crystal  symmetry  functional  result
HfZrSe₄  No. 7  PBE0@PBE  calculated smallest direct gap 2.260 eV
CoNi2Si6  P-3m1  PBEsol  density of states within about 0.2 eV of the Fermi energy 0.178 states/eV per atom